rutile TiO2 with 1 Er for Ti and 1 F for O in 8 formula units, lowest arrangement found, stress-free, space group Cm, the ideal rutile cell's axes a ≤ b, single domain at 0 K and fixed strain; DFT (LDA) (remark: the same calculation in r2SCAN+rVV10 missed its lab check; a very soft mode makes the permittivity uncertain along one axis; the cell is polar, so this may be a frozen ferroelectric's response; undoped rutile TiO2 comes out much too soft); lowest principal static permittivity 68.2; middle principal static permittivity 98.7; highest principal static permittivity 177